Computed values

[LAK] Ti2WSi3Ge3 (C2) (remark: doubtful: it includes the strain energy of another functional's geometry): mixing enthalpy with respect to C222 Ti2WGe6 and C222 Ti2WSi6 = 29.30 meV atom⁻¹
[LAK] Ti2WSi2Ge4 (C2) (remark: doubtful: it includes the strain energy of another functional's geometry): mixing enthalpy with respect to C222 Ti2WGe6 and C222 Ti2WSi6 = 26.61 meV atom⁻¹